Computed values

scalar-relativistic MP2 predicts that a neutral Al atom interacting with a neutral Rb atom in vacuum (lowest electronic state found, relative to the separate atoms) (remark: not checked against measurements) has an interaction energy at a separation of 2 Å of 3.832 eV, an interaction energy at a separation of 2.2 Å of 2.072 eV, an interaction energy at a separation of 2.4 Å of 1.025 eV, an interaction energy at a separation of 2.6 Å of 0.415 eV and an interaction energy at a separation of 2.8 Å of 0.093 eV.

scalar-relativistic ωB97M-V predicts that a neutral Fe atom interacting with a neutral Ir atom in vacuum (lowest electronic state found, spin-unrestricted) (remark: unlike r2SCAN's) has a net number of unpaired spins at a separation of 1.5 Å of 1 and a net number of unpaired spins at a separation of 1.6 Å of 3.

r2SCAN gives an O atom (bonded to 2 Ga and 1 Zn; to 3 Ga and 1 Zn without the defect; 2.01 Å from the defect) at an O vacancy (charge +2; the missing O was bonded to 1 In, 1 Ga and 2 Zn; nearest metals Ga at 2.2 Å, In at 2.4 Å, Zn at 2.7 Å, Zn at 2.9 Å and Ga at 3.3 Å) in amorphous InGaZnO₄ generated with a cooling rate of 270 K/ps (remark: not checked against measurements; a learned potential made the glass; without the cell's charged background, about 0.2 eV higher per unit of positive charge; with the core hole its sign may differ) an O 1s XPS binding energy shift (initial-state approximation) referenced to the mean of all O sites in the defect-free film of 0.79 eV and a change in the atom's initial-state O 1s binding energy on introducing the defect of 0.65 eV.

r2SCAN on r2SCAN+rVV10 geometries predicts that a Cl atom (bonded to Ta of the surface; Cl-surface Ta 2.35 Å) of reacted Cl2 (split into 2 × Cl (on Ta)) on clean cubic TaN(100) in a distorted geometry (coverage 0.65 per nm²) (remark: the thin slab distorts; the surface is metastable, as it has a lower form; other products may be lower) has a net Bader charge of the chlorine atom in the ground state of -0.65 e, a Q_Bader of Cl (final state, incl. core-hole charge) of 0.00 e and a Bader electron gain ΔN of the adsorbate in response to core ionization (overestimates the transferred charge) of 0.39.